{"formula": "Zr4RhPd", "sg": "P4/mmm", "xc": "r2SCAN meta-GGA", "C11 [GPa]": 200, "C12 [GPa]": 108, "C13 [GPa]": 109, "C33 [GPa]": 164, "C44 [GPa]": 59.9, "C66 [GPa]": 49.2}
{"formula": "C5Cl5N", "sg": "Pc", "xc": "r2SCAN+rVV10", "C11 [GPa]": 19.1, "C12 [GPa]": 14.3, "C13 [GPa]": 9.1, "C22 [GPa]": 19.0, "C23 [GPa]": 7.5, "C33 [GPa]": 22.3}